Calculated properties

[rev-vdW-DF2] cyclo[C(CHCH2)CHCH(O)CHCHCH] adsorbed on Mo(111): net Bader charge on the adsorbate = -2.01 e, work function change on adsorption (one adsorbate per 1.2 nm²) = -0.45 eV, highest harmonic wavenumber of the adsorbate = 3043 cm-1
[r²SCAN] monoclinic (P21/c) HfO2 with Zr on 25% of the cation sites, with the dopants filling adjacent cation planes in turn, normal to the polar phase's c axis, stress-free, Hf24Zr8O64 cell (remark: not checked against measurements): mean optical permittivity = 4.63
[scalar-relativistic r2SCAN] an isolated pair of neutral Se atoms, lowest electronic state found, head-on collision, by centre-of-mass energy (remark: not checked against measurements): distance of closest approach (at 1 eV) = 1.710 Å, distance of closest approach (at 3 eV) = 1.653 Å, distance of closest approach (at 10 eV) = 1.522 Å, distance of closest approach (at 30 eV) = 1.331 Å, distance of closest approach (at 100 eV) = 1.065 Å, distance of closest approach (at 300 eV) = 0.823 Å
[rev-vdW-DF2] dissociation of adsorbed CH₂NH₂ into adsorbed CH₂NH and H on Ru(0001) (remark: not checked against measurements): reaction energy (each species adsorbed separately) = -0.23 eV